{"formula": "CSi7", "sg": "Cm", "xc": "GGA-PBE", "volume [Å³ per atom]": 18}
{"formula": "AlNb2C MAX phase", "case": "biaxially strained by -3% in the (11-20) plane", "xc": "MACE-MPA-0 (machine-learned potential)", "volume [Å³ per atom]": 14}